DFT results

Crystal, Case, Functional, Remark, Barrier height ΔE‡ referenced to the adsorbed reactant state [eV], E(TS) − E(separated reactants) [eV], "Activation barrier for the reverse reaction, starting from the adsorbed products [eV]", Effective barrier with desorption included (largest climb from any state to a later one along the reaction path) [eV]
OH-terminated amorphous SiO₂ (4.1 OH nm⁻²), "reaction O-H* + Si3H8 → O-SiH2(SiH3)* + SiH4 (first ligand exchange), 1.45 nm² supercell", HSE06-D3(BJ)//r2SCAN+rVV10, r2SCAN+rVV10 missed its lab check on barriers; one patch of a glass that a learned potential made, 1.94, 1.09, 2.40, 1.94